Simulation summary

AgCuZn2Au2Si2Te8 (space group P1, no. 1) by r²SCAN => volume 28.6 Å³ per atom
Tm2ZnO2Cl4 (space group P-3m1, no. 164) by r²SCAN+D4 => volume 19.6 Å³ per atom
Ca4Pd (space group I4/mmm, no. 139) by r²SCAN => volume 36.5 Å³ per atom
orthorhombic perovskite TlCaCl3 by r²SCAN+rVV10 => volume 27.3 Å³ per atom